Within r2SCAN on HSE06 geometries, a Zn-for-La substitution in hexagonal lanthanum oxide (P-3m1) (charge -2, spin 1/2, about Cs symmetry, nucleus: La with 7 O at 2.38 to 2.74 Å, 5.51 Å from the atom with the most spin, mean of 2 alike) (remark: this charge is never the stable one; the isotropic part lacks core polarization) is found to have an isotropic HFCC for lanthanum-139 of 25.6 MHz and a b(¹³⁹La) (A∥ = a_iso + 2b) of 1.16 MHz.